Computed values

α-cristobalite SiO2(101) with 4.9 OCH3 per nm², recoil ejection of H from the surface, 1.63 nm² slab at 0 K, outermost H launched along the outward normal, 1 bond to substrate C by r²SCAN molecular dynamics (remark: not checked against measurements) → outward kinetic energy left to the H once it has escaped (estimated after a recoil of 4.96 eV) 0.15 eV, outward kinetic energy left to the H once it has escaped (estimated after a recoil of 6.807 eV) 2.05 eV